Simulation summary

HSE06 predicts that Bi4Ta2O11 in P-1 has a high-frequency dielectric constant ε_∞ of 5.31, an optical refractive index of 2.30, a birefringence δ of 0.083, a reflectance in the transparent region below the gap of 0.156 and an electronic polarizability α_e of 34.8 Å³ per formula unit. HSE06 predicts that ZnIn2Te2Se2 in C2 has a high-frequency dielectric constant ε_∞ of 7.47, an optical refractive index of 2.73, a birefringence δ of 0.121, a reflectance in the transparent region below the gap of 0.216 and an electronic polarizability α_e of 34.5 Å³ per formula unit. r²SCAN predicts that ZnBeSe2 in Pmn21 has a high-frequency dielectric constant ε_∞ of 5.99, a lattice contribution to the static dielectric constant of 2.61, an optical refractive index of 2.45, a birefringence δ of 0.035, a reflectance in the transparent region below the gap of 0.176 and an electronic polarizability α_e of 11.8 Å³ per formula unit. HSE06 predicts that β-cobalt(II) pyroarsenate has a high-frequency dielectric constant ε_∞ of 3.85, an optical refractive index of 1.96, a birefringence δ of 0.329, a reflectance in the transparent region below the gap of 0.105 and an electronic polarizability α_e of 15.3 Å³ per formula unit. r2SCAN+U gives Ti3GeO7 in P21/m (remark: has imaginary modes) a high-frequency dielectric constant ε_∞ of 5.83, an optical refractive index of 2.41, a birefringence δ of 0.093, a reflectance in the transparent region below the gap of 0.172, an electronic polarizability α_e of 19.1 Å³ per formula unit and a wavenumber of the highest-lying longitudinal polar phonon of 960 1/cm. HSE06 gives Cs2U3O8(TeO3)2 in P-1 a high-frequency dielectric constant ε_∞ of 3.16, an optical refractive index of 1.78, a birefringence δ of 0.223, a reflectance in the transparent region below the gap of 0.078 and an electronic polarizability α_e of 41.5 Å³ per formula unit. r2SCAN+rVV10 and HSE06 predicts that Ba3VS5 in Pnma has a high-frequency dielectric constant ε_∞ of 5.45, a lattice contribution to the static dielectric constant of 8.16, an optical refractive index of 2.33, a birefringence δ of 0.045, a reflectance in the transparent region below the gap of 0.160 and an electronic polarizability α_e of 35.2 Å³ per formula unit. HSE06 predicts that FeP2O6 in C2/c has a high-frequency dielectric constant ε_∞ of 2.65, an optical refractive index of 1.63, a birefringence δ of 0.017, a reflectance in the transparent region below the gap of 0.057 and an electronic polarizability α_e of 9.30 Å³ per formula unit. r²SCAN predicts that LiNb13O33 in C2/m (remark: has imaginary modes) has a high-frequency dielectric constant ε_∞ of 4.88, an optical refractive index of 2.21, a birefringence δ of 0.132, a reflectance in the transparent region below the gap of 0.142, an electronic polarizability α_e of 89.1 Å³ per formula unit and a wavenumber of the highest-lying longitudinal polar phonon of 1011 1/cm. HSE06 gives Gd3InO6 in Cmc21 a high-frequency dielectric constant ε_∞ of 4.01, an optical refractive index of 2.00, a birefringence δ of 0.070, a reflectance in the transparent region below the gap of 0.111 and an electronic polarizability α_e of 17.2 Å³ per formula unit. HSE06 predicts that Ag5(AsO4)F2 in Amm2 has a high-frequency dielectric constant ε_∞ of 3.88, an optical refractive index of 1.97, a birefringence δ of 0.029, a reflectance in the transparent region below the gap of 0.107 and an electronic polarizability α_e of 20.3 Å³ per formula unit. r2SCAN+U and HSE06 predicts that Sr3Cr(BO3)3 in R-3 has a high-frequency dielectric constant ε_∞ of 3.17, a lattice contribution to the static dielectric constant of 6.39, an optical refractive index of 1.78, a birefringence δ of 0.049, a reflectance in the transparent region below the gap of 0.079 and an electronic polarizability α_e of 18.7 Å³ per formula unit. HSE06 predicts that SrPtWO6 in P312 has a high-frequency dielectric constant ε_∞ of 4.40, an optical refractive index of 2.10, a birefringence δ of 0.497, a reflectance in the transparent region below the gap of 0.125 and an electronic polarizability α_e of 16.1 Å³ per formula unit. HSE06 gives CuBSe2 in Pna21 a high-frequency dielectric constant ε_∞ of 7.64, an optical refractive index of 2.76, a birefringence δ of 0.084, a reflectance in the transparent region below the gap of 0.220 and an electronic polarizability α_e of 11.1 Å³ per formula unit. HSE06 predicts that MgTi11O20 in Cm has a high-frequency dielectric constant ε_∞ of 5.12, an optical refractive index of 2.26, a birefringence δ of 0.064, a reflectance in the transparent region below the gap of 0.150 and an electronic polarizability α_e of 52.0 Å³ per formula unit. HSE06 predicts that BaSeF6 in R-3m has a high-frequency dielectric constant ε_∞ of 2.52, an optical refractive index of 1.59, a birefringence δ of 0.016, a reflectance in the transparent region below the gap of 0.052 and an electronic polarizability α_e of 9.94 Å³ per formula unit.